DFT results

Task: estimate the PET-MAD-S 1.6 (machine-learned potential) result for the (11-20) surface plane of ordered Ge0.5Sn0.5S0.5Te0.5 in #160 (6.3 Å thick).
Answer: surface energy 0.41 J/m^2

Q: What does PBE give for half-Heusler CePdBi?
A: The mean atomic volume is 27.0 Å³/atom.

Task: estimate the PBE+D3(BJ) result for TaWMoS6 in #8.
Answer: heat of formation -1.04 eV/atom

Q: What does r2SCAN+rVV10 give for ordered PtGe0.25Si0.75 in #6?
A: The average DOS within approximately ±0.4 eV of the Fermi level is 0.238 states/eV per atom.

Q: What does PET-MAD-S 1.6 (machine-learned potential) give for Al2InGa3P6 in #8?
A: The heat of formation is -0.56 eV/atom.

Q: What does CHGNet 0.3.0 (machine-learned potential) give for PtCoOSe in R3m?
A: The mean atomic volume is 14.8 Å³/atom.

Q: What does PBEsol give for the (10-10) surface plane of Nb2C in #164 (8.1 Å thick)?
A: The mean distance to the closest neighbouring atom is 2.136 Å, the slab thickness d between the centres of the outermost atoms is 6.673 Å and the shortest interatomic distance is 2.087 Å.

Task: estimate the PBEsol result for Li2ScBiS4 in #12.
Answer: calculated Eg 1.48 eV

Task: estimate the PBEsol+D3 result for a lead atom occupying an indium lattice site (Pb_{In}) in K2NaInP2 in #15 (1 out of 4) (remark: doubtful: it includes the strain energy of another functional's geometry).
Answer: energy of substitution 1.34 eV

Task: estimate the rev-vdW-DF2 result for a neutral Sb interstitial in InGaAlSb3 in P3m1 (24-atom cell, from the pure elements) (remark: doubtful: it includes the strain energy of another functional's geometry).
Answer: formation energy 2.41 eV

Q: What does AM05 give for the (11-20) surface plane of Ge3SSeTe in #156 (9.9 Å thick) (remark: doubtful: it includes the strain energy of another functional's geometry)?
A: The surface energy is 0.31 J/m^2.

Task: estimate the r2SCAN result for Si2CGe in #115.
Answer: average DOS within approximately ±0.4 eV of the Fermi level 0.091 states/eV per atom

Q: What does PBEsol give for a carbon atom occupying a nitrogen lattice site (C_{N}) (next to 4 Ga) in InGa2N3 in #119 ((001) biaxial strain ε∥ = +2% (ordered-cell indexing), 6.67% C) (remark: doubtful: the moment doesn't fit the electron count, so bands are partly filled on this k-mesh)?
A: The calculated largest eigenvalue gap in the neighborhood of the Fermi level is 0.532 eV and the calculated energy gap between occupied and unoccupied states is 0.000 eV.

Task: estimate the PBE result for 3C-AlN.
Answer: heat of formation -1.35 eV/atom
Experimentally, AlN (P63mc) has a formation enthalpy of -318 kJ/mol, or -1.648 eV/atom (298.15 K).

Task: estimate the PBE result for In substituting for Al in ScAlO3 in R32 (1 in 8).
Answer: calculated largest eigenvalue gap in the neighborhood of the Fermi level 4.155 eV and calculated energy gap between occupied and unoccupied states 4.155 eV

Task: estimate the HSE06 result for a neutral As vacancy (site 3 of 6) in InGaAs2 in P3m1 (48-atom cell) (remark: doubtful).
Answer: net spin magnetization integrated over the cell 0.469 Bohr magnetons and largest single-site spin moment (m_max) 0.025 Bohr magnetons

Q: What does PBE give for the (0001) surface plane of TiC in #194 (12.9 Å thick)?
A: The work function Φ is 4.10 eV.
In the lab, TiC (Fm-3m) shows a work function of 3.4 eV.

Q: What does PBE+D3 give for a cadmium atom occupying an indium lattice site (Cd_{In}) in ordered In0.25Ga0.75Se0.75S0.25 in #156 (biaxially strained by +2% in the ordered crystal's own (0001) plane, 1 out of 4) (remark: doubtful)?
A: The net spin magnetization integrated over the cell is 0.197 Bohr magnetons and the largest single-site spin moment (m_max) is 0.031 Bohr magnetons.

Task: estimate the RPBE result for the (100) surface of Ge2Si in Pmn21 (3.9 Å film, hydrogen-capped).
Answer: ionization potential (IP) 4.88 eV

Q: What does MACE-MPA-0 (machine-learned potential) give for neutral antisite tin on the hafnium sublattice (Sn_{Hf}) in HfSnO4 in #65 (24-atom supercell, referenced to the pure elements)?
A: The formation energy is 5.70 eV.

Task: estimate the PBEsol result for a mercury atom occupying a cadmium lattice site (Hg_{Cd}) in NaTl-type LiCd in #227 (doped with 6.25% mercury).
Answer: average DOS within approximately ±0.4 eV of the Fermi level 0.330 states/eV per atom

Task: estimate the PBEsol result for the (010) surface of SrTaNO2 in Pmc21 (23.0 Å film).
Answer: ionization potential (IP) 5.56 eV

Q: What does PBEsol give for Al3InP4 in P-43m?
A: The mean atomic volume is 21.6 Å³/atom.

Task: estimate the SevenNet-0 (machine-learned potential) result for the (010) surface of In3PSb2 in Imm2 (6.7 Å film).
Answer: surface energy 0.29 J/m^2

Task: estimate the PBEsol result for tetragonal SnP.
Answer: cell parameter a 3.819 Å, c-axis length 5.914 Å, density 5.764 g cm⁻³, mean distance to the closest neighbouring atom 2.612 Å and shortest interatomic distance 2.612 Å
Experimentally, SnP (I4mm) has a = 3.831, c = 5.963 Å (GeP type, tetragonal, high-pressure phase quenched to ambient, powder X-ray diffraction) and a density of 5.68 g/cm³ (GeP type, tetragonal, high-pressure phase quenched to ambient, powder X-ray diffraction).

Task: estimate the PBE+D3(BJ) result for the (0001) surface of α-quartz GeO2 in P3221 (11.4 Å film).
Answer: surface energy 0.79 J/m^2

Q: What does AM05 give for a thallium atom occupying a lead lattice site (Tl_{Pb}) in SrPbNb2O6 in #225 (1 out of 4) (remark: doubtful: it includes the strain energy of another functional's geometry)?
A: The energy of substitution is -1.08 eV.

Task: estimate the LDA result for a 2D form of ordered Zr0.75Ti0.25Se2 in #25 (2 ML) (remark: doubtful).
Answer: conduction band minimum below the vacuum level 5.44 eV

Q: What does revPBE+D3(BJ) give for the (001) surface of rock-salt InN in Fm-3m (11.6 Å film)?
A: The surface energy is 1.35 J/m^2.

Q: What does PBEsol give for W2MoTeO12 in P1?
A: The heat of formation is -1.77 eV/atom.

Q: What does PBE+D3(BJ) give for ordered In0.2Al0.8P0.6As0.4 in #160?
A: The orientationally averaged effective hole mass (harmonic average) is 0.307 mₑ.

Task: estimate the PBE result for the (11-20) surface plane of hexagonal WN in #187 (8.5 Å thick).
Answer: average DOS within approximately ±0.2 eV of the Fermi level 0.514 states/eV per atom